At the r2SCAN meta-GGA level, Mg₅O₃₆PtV₁₂ [C2/m] shows a total magnetic moment per atom of 0.00 μ_B/atom.
At the r2SCAN meta-GGA level, NbReSi2 [Pbam] shows an average volume per atom of 14.7 Å³ per atom.